Compound, Case, Method, Remark, Segregation energy from the same sort of site in bulk Al3Sc (negative if bound) at the most stable site [eV]
Mn substituting for Al at the Σ5 (210)[001] symmetric tilt grain boundary in L12 Al3Sc, GB solute coverage = 0.89 atoms nm⁻², DFT-r2SCAN, not checked against measurements, -0.58